First-principles data

At the rev-vdW-DF2 level, a neutral missing Hf atom (v_Hf) (site 1 of 2) in rhombohedral Hf2Nb2TiC5 (No. 160) (simulation box of 40 atoms) shows an electronic density of states near the Fermi level (within about 0.4 eV) of 0.255 states/eV per atom.